Computed values

compound, space group, case, functional, result
HfNbW2O8 (hafnium niobium tungsten oxide), C2/m, -, DFT-LDA, density of states within about 0.4 eV of the Fermi level 0.536 states/eV per atom
TaNbB2 (tantalum niobium boride), P21/m, "P21/m-ordered, unlike-pair fraction 60%", DFT (PBEsol), density of states within about 0.4 eV of the Fermi level 0.219 states/eV per atom; energy relative to the Amm2 order 0.840 meV/atom
defect pyrochlore CsW2O6, -, -, AM05, density of states within about 0.4 eV of the Fermi level 0.505 states/eV per atom
MoB2 (molybdenum diboride), P63/mmc, +2.25% axial strain in the [1-100] direction, DFT (PBE), density of states within about 0.4 eV of the Fermi level 0.285 states/eV per atom
HfTi3Si4 (hafnium titanium silicide), Pm, -, DFT (PBEsol), density of states within about 0.4 eV of the Fermi level 0.363 states/eV per atom
Ta3Nb4N7 (tantalum niobium nitride), I4/mmm, "-3% biaxial strain in (001), no Poisson relaxation", DFT (PBE), "density of states within about 0.4 eV of the Fermi level 0.430 states/eV per atom; energy relative to the unstrained cell 54.00 meV/atom; mean in-plane stress, positive in tension -29.00 GPa"
ZrTi7Si8 (zirconium titanium silicide), Pmmm, -, DFT-LDA, density of states within about 0.4 eV of the Fermi level 0.609 states/eV per atom
Ti2Ta3NbN6 (titanium tantalum niobium nitride), P-6m2, -, DFT (PBEsol), density of states within about 0.4 eV of the Fermi level 0.340 states/eV per atom